Simulation summary

Y5Cu4Ga (space group P4/mmm), (110) surface, 9.7 Å film
functional: HSE06
WF: 3.31 eV

tetragonal Ti-Ta-Mo compound TiTaMo2(110) slab (space group P4mm, no. 99), 6.7 Å slab
functional: r2SCAN+SOC
WF: 4.71 eV

Ta3Ag2, (110) film, about 7 Å thick, with Au for the outermost Ag
functional: PBEsol
WF: 4.77 eV

tetragonal Sc-Rh-Au compound ScRhAu2(100) slab (space group I-4m2, no. 119), 8.1 Å slab
functional: BLYP
WF: 3.47 eV